Computed values

At the GFN1-xTB (tight binding) level, InAlP2 (space group P3m1) (+3% uniaxial strain along [1-100]) shows a cell volume per atom of 24 A^3/atom.
At the PBEsol level, TiSiO4 (space group #65) (remark: without LO-TO splitting) shows a highest phonon wavenumber at q = 0 (without LO–TO splitting) of 849 cm⁻¹.
According to r2SCAN, intermetallic TaRu3 (space group #221) has a cell volume per atom of 15 A^3/atom.
At the PBE+D3(BJ) level, W3MoS5Se3 (space group #8) shows a cell volume per atom of 18 A^3/atom.